When H interstitial defect in amorphous InGaZnO$_{4}$ (168-atom supercell, sample 5, E$_{F}$ at the CBM, referenced to ½H$_{2}$) is calculated with HSE06 (relaxed in HSE06) (remark: a learned potential made the glass; not checked against measurements), the min. E$_{f}$ over sites (charge state +1) is -0.97 eV and the formation energy of the charge -1 defect at its most stable site, with only hydrides counted in the -1 state is 0.51 eV.